DFT results

Q: What does RPBE give for Sb on the Si site at the (101) twin boundary in MnP-type NiSi (one solute atom per 1.01 nm²) (remark: not checked against measurements; the fracture surfaces are metastable)?
A: The Rice-Wang change in the work of separation per solute atom (negative if embrittling) (solute at its most stable site on either fracture surface) is -1.37 eV.

Q: What does rev-vdW-DF2 give for I atom transfer from adsorbed MoOI2 to the Si-terminated (112) surface of tetragonal MoSi2, leaving MoOI* (remark: this method puts whole depositions too far uphill)?
A: The reaction energy (each species adsorbed separately) is -0.42 eV.

Q: What does rev-vdW-DF2 give for the (011) face of Si1 Ti1 (#62) (outer planes as cut: Si2/Si2/Ti2/Ti2 at depths of 0.0/0.6/1.4/2.1 Å, axes: 6.5 × 3.6 × 5.0 Å) (remark: not checked against measurements)?
A: The work function is 5.13 eV.

Task: estimate the r2SCAN-D4//PBE0-D3(BJ) result for the gas-phase reaction ZnH2 + H2S → ZnH(SH) + H2 (remark: not checked against measurements).
Answer: reaction enthalpy at 298 K -88.5 kJ/mol

Task: estimate the rev-vdW-DF2 result for the surface reaction SiHOH_ads → OH_ads + SiH_ads over W(110).
Answer: O-Si distance in the transition state (breaking bond) 2.31 Å, magnitude of the transition state's imaginary frequency (rigid slab) 185 cm-1, net Bader charge on the adsorbate in the transition state -0.58 e and zero-point correction to the forward barrier -0.01 eV

Task: estimate the PBEsol on r2SCAN geometries result for Ru on Si's site in TaSi2 (P6222) (rich limits set by the pure elements or spontaneous vacancies, ignoring other compounds) (remark: not checked against measurements).
Answer: solution energy (Ta-rich, Ru from bulk Ru) 0.77 eV and solution energy (Si-rich, Ru from bulk Ru) 1.64 eV

Q: What does ωB97M-V//ωB97X-D3(BJ) give for the unimolecular decomposition of the isolated, weakly bound CH2ClI⁻ complex to CH2I⁻ and atomic Cl (remark: not checked against measurements)?
A: The dissociation energy at 0 K is 3.44 eV.

Task: estimate the r2SCAN result for an O atom (bonded to 1 In, 1 Ga and 2 Zn; 3.12 Å from the defect) at interstitial H (charge +1; as a hydroxyl; nearest metals Zn at 2.3 Å, In at 2.4 Å, Ga at 2.5 Å, Zn at 2.7 Å and In at 3.0 Å) in amorphous In-Ga-Zn oxide (In:Ga:Zn = 4:2:3) (remark: not checked against measurements; a learned potential made the glass; includes a lasting rearrangement of the glass; without the cell's charged background, about 0.2 eV higher per unit of positive charge; with the core hole its sign may differ).
Answer: initial-state O 1s binding-energy shift (relative to its element's mean in the defect-free film) 0.87 eV and initial-state O 1s binding-energy shift (relative to the same atom without the defect) 0.04 eV

Task: estimate the r2SCAN result for a Rh dopant on a Mg site (Rh_Mg) in Mg1 O1 (#225) (charge +1).
Answer: on-site force constant of Rh (in any direction) 32.1 eV/Å²

Task: estimate the ωB97M-V/SMD//B3LYP-D4 result for the first intermediate in the aqueous cleavage of the Si-Si bond of Si(OH)3-SiH3 (a cluster model of silicon) by water (helped by NH3) (3 further explicit waters, etchant at 1 mol/L, associative path; at this point: adduct).
Answer: Si-Si Wiberg bond order (bond to the leaving group) 0.86, intrinsic atomic orbital charge on the central Si 1.52 e and intrinsic atomic orbital charge on the leaving Si 0.25 e

Task: estimate the r2SCAN result for Ca1 Ge2 Pt2 (#129) (remark: not checked against measurements; the lattice has imaginary phonons at 295 K in one or more functionals).
Answer: share of the Fermi surface area (open sheets) 100 %

Task: estimate the RPBE//r2SCAN+rVV10 result for hydroxyl-terminated monoclinic-phase ZrO2(-111) carrying 4.5 bridging OH groups per nm², after 3.0 OH groups per nm² were each replaced by one F (1.33 nm² cell).
Answer: shift of the vacuum level from the unmodified surface (against the potential deep in the slab) 0.40 eV

Q: What does RPBE give for an In-vacancy complex (In_Ru–V_Ru) in hcp Ru (#194) (in the lowest form on its migration path) (remark: a rival form or path lies close; the same calculation in PBEsol missed its lab check)?
A: The relaxation volume is 2.2 Å³.

Task: estimate the r2SCAN ΔSCF on r2SCAN+rVV10 geometries result for a Si atom (in SiH; bonded to H, and to 3 O of the surface) of the adsorbed product of the step O-H* + (O)2SiHCl* → (O)3SiH* + HCl (earlier: SiHCl3 binds at O-H and loses Cl as HCl, then the grafted group loses Cl as HCl to another O-H) on a-SiO2 with OH coverage of 4.1 nm⁻² (coverage 0.69 per nm²) (remark: its lab check passed, but had no case like this; one small patch, and a learned potential made the glass; the surface is metastable, as it has a lower form; the product may have lower forms).
Answer: core-level Si 2p3/2 binding energy (from the vacuum level of the adsorbate-free surface, calibrated to one measured line) 108.73 eV, core-level Si 2p3/2 binding-energy shift (relative to the substrate's own line) -0.13 eV, initial-state part of the Si 2p3/2 shift (relative to the substrate's own line) -0.30 eV and final-state (screening) part of the Si 2p3/2 shift (relative to the substrate's own line) 0.17 eV

Q: What does r2SCAN give for N at the coincidence interface of Ru(0001) with N-terminated wurtzite AlN(000-1) (substituting on the most open Ru site, one solute atom per 0.76 nm², matched at 4:3 surface cells, rotated by 30°, AlN strained by 0.5% and 0.5%) (remark: not checked against measurements; an idealized interface, with no sites tried inside the AlN; the solute relaxes over 1 Å off that site)?
A: The segregation energy from an interstitial site in bulk Ru (negative if bound) is -0.63 eV.

Task: estimate the ωB97X-D3(BJ) result for gaseous ZnCl(NiPr2) (name: chloro(diisopropylamido)zinc).
Answer: Zn-Cl distance 2.099 Å, Zn-N distance 1.811 Å and Cl-Zn-N angle 180 degrees

Task: estimate the PBE0-D3(BJ)/SMD//B3LYP-D4 result for the aqueous cleavage of the Si-O bond of SiF3-OSi(OH)3 (a cluster model of SiO2) by HF2⁻ with NH4⁺ (3 further explicit waters, etchant at 1 mol/L, its parts already together, associative path) (remark: this method missed its lab check).
Answer: Gibbs energy of the fourth transition state relative to the separated reactants (Si-O breaks, 25 °C) -16.9 kJ/mol and Gibbs energy of the product complex relative to the separated reactants (25 °C) -22.3 kJ/mol

Task: estimate the HISS result for a N antisite on the Si site (N_Si) in beta-Si3N4 (#176) (net spin 1 μB at charge -2 and 0 μB at charge -3) (remark: such barriers missed their lab check, and real ones can be far lower).
Answer: classical capture barrier from the configuration-coordinate curves (electron capture at charge -2) 0.05 eV, Marcus capture barrier (electron capture at charge -2) 0.00 eV and Marcus capture barrier (hole capture at charge -3) 0.76 eV

Q: What does CCSD(T)//ωB97X-D3(BJ) give for the removal of one hydrogen atom from an isolated GaH2(NH2) molecule to leave GaH(NH2) (remark: not checked against measurements)?
A: The bond dissociation energy at 0 K is 3.51 eV.

Q: What does LAK on r2SCAN geometries give for an In atom (bonded to 5 O; 3.33 Å from the defect) at interstitial H (charge -1; as H on metal; nearest metals Zn at 1.7 Å, Zn at 1.7 Å, Zn at 1.8 Å, Zn at 2.8 Å and In at 3.2 Å) in amorphous In-Zn oxide (In:Zn = 1:2) (remark: such values missed their lab check, which had only other elements; a learned potential made the glass; it may ionize in a larger cell; usually not the lowest form at this charge)?
A: The quadrupole coupling C_Q of ¹¹⁵In is 197 MHz.

Q: What does r2SCAN + spin-orbit coupling give for LaAlSi2 (P-3m1) (r2SCAN structure)?
A: The ballistic conductance per area (across the (0001) plane) is 0.124 ×10¹⁵ S/m², the ballistic conductance per area (across the (10-10) plane) is 0.383 ×10¹⁵ S/m², the ballistic conductance per area (across the (11-20) plane) is 0.392 ×10¹⁵ S/m² and the ballistic conductance per area (across the (10-11) plane) is 0.362 ×10¹⁵ S/m².

Task: estimate the r2SCAN+rVV10 result for an isolated slab with 8 metal-atom layers built from bulk P42/nmc HfO2 in the (112) orientation (indexed on a 3.6 × 3.6 × 5.2 Å cell, at +3% biaxial strain, bare) (remark: not checked against measurements; the film left that phase as it relaxed, and what it became depends on the search).
Answer: effective coordination number in cation layer 1 (counted from the surface, mean of both faces) 3.9, effective coordination number in cation layer 2 (counted from the surface, mean of both faces) 5.8, effective coordination number in cation layer 3 (counted from the surface, mean of both faces) 5.8 and effective coordination number in cation layer 4 (counted from the surface, mean of both faces) 5.9

Task: estimate the LAK result for Cu2 Sn2 Y1 (#129) (r2SCAN structure).
Answer: mean Fermi velocity 7.63 ×10⁵ m/s

Q: What does harmonic transition-state theory on r2SCAN+rVV10//rev-vdW-DF2 give for the surface reaction SiCl3OC(CH3)(CHC(CH3)(O))(ads) → SiCl2OC(CH3)(CHC(CH3)(O))(ads) + Cl(ads) on MnP-type RhSi(011) with Si termination (lattice parameters b < a < c) (remark: the same calculation in rev-vdW-DF2 missed its lab check on barriers; a lower, chelated state may have been missed)?
A: The log10 of the forward rate constant in s⁻¹ (200 °C) is 2.4, the log10 of the forward rate constant in s⁻¹ (300 °C) is 4.1 and the log10 of the forward rate constant in s⁻¹ (400 °C) is 5.3.